First-principles data

We ran GGA-PBEsol on CoRh2S4 (space group Fd-3m) and found that its density of states within about 0.4 eV of the Fermi level is 0.572 states/eV per atom.
We ran rev-vdW-DF2+SOC on Hf3VTe8 (space group R-3m) (remark: doubtful) and found that its density of states within about 0.4 eV of the Fermi level is 0.593 states/eV per atom and its largest spin moment on one atom is 0.000 μB.
We ran r2SCAN meta-GGA on intermetallic HfTa₂Mn₃ (space group P4/mmm, No. 123) (remark: doubtful: the cells may be in different spin or electronic states, so their differences needn't come from the stated change) and found that its density of states within about 0.4 eV of the Fermi level is 0.683 states/eV per atom.
When NbPt₄S₆Se₄ (space group P3m1, No. 156) is calculated with r²SCAN+rVV10, the density of states within about 0.4 eV of the Fermi level is 0.200 states/eV per atom.